Simulation summary

Crystal; Space group; Functional; Result
monoclinic CsRb2TlCl4; P2/m; r²SCAN+rVV10; "rms displacement at 298 K (Tl, a) 0.192 Å; rms displacement at 298 K (Tl, b) 0.196 Å; rms displacement at 298 K (Tl, c) 0.199 Å; rms displacement at 298 K (Cl, a) 0.199 Å; rms displacement at 298 K (Cl, b) 0.193 Å; rms displacement at 298 K (Cl, c) 0.200 Å"
orthorhombic Y2FeC4; Ibam; DFT-r2SCAN; "rms displacement at 298 K (C, a) 0.071 Å; rms displacement at 298 K (C, b) 0.079 Å; rms displacement at 298 K (C, c) 0.074 Å"
monoclinic CrZrO4; P2/c; r²SCAN+U; "rms displacement at 298 K (O, a) 0.069 Å; rms displacement at 298 K (O, b) 0.068 Å; rms displacement at 298 K (O, c) 0.069 Å"
Ag2GaAlTe4; I-4; r²SCAN+rVV10; "rms displacement at 298 K (Te, c) 0.131 Å; rms displacement at 298 K (Te, perpendicular to c) 0.122 Å"
monoclinic NiSn(PO4)2; P2_1/m; r²SCAN+U; "rms displacement at 298 K (P, a) 0.070 Å; rms displacement at 298 K (P, b) 0.068 Å; rms displacement at 298 K (P, c) 0.063 Å; rms displacement at 298 K (O, a) 0.083 Å; rms displacement at 298 K (O, b) 0.089 Å; rms displacement at 298 K (O, c) 0.083 Å"
tetragonal KNaO; P4/nmm; DFT-r2SCAN; "rms displacement at 298 K (K, c) 0.127 Å; rms displacement at 298 K (K, perpendicular to c) 0.170 Å; rms displacement at 298 K (Na, c) 0.127 Å; rms displacement at 298 K (Na, perpendicular to c) 0.108 Å; rms displacement at 298 K (O, c) 0.110 Å; rms displacement at 298 K (O, perpendicular to c) 0.113 Å"
Bi2CrO6; Aea2; DFT-r2SCAN; "rms displacement at 298 K (O, a) 0.137 Å; rms displacement at 298 K (O, b) 0.121 Å; rms displacement at 298 K (O, c) 0.129 Å"
monoclinic Rb2(H3PO4)(SeO4); Pc; DFT-r2SCAN; "rms displacement at 298 K (O, a) 0.182 Å; rms displacement at 298 K (O, b) 0.156 Å; rms displacement at 298 K (O, c) 0.172 Å"